We ran HSE06 on r²SCAN geometries on a Ga atom (bonded to 4 O; 3.23 Å from the defect) at an O vacancy holding one H (charge +1; as H on metal; the missing O was bonded to 2 In and 1 Ga; nearest metals Ga at 1.9 Å, In at 2.1 Å, In at 2.5 Å, Ga at 3.3 Å and In at 3.7 Å) in InGaZnO4 (amorphous, low density, 4.75 g/cm³) (remark: such values missed their lab check; a learned potential made the glass) and found that its quadrupole coupling C_Q of ⁷¹Ga is -16.5 MHz.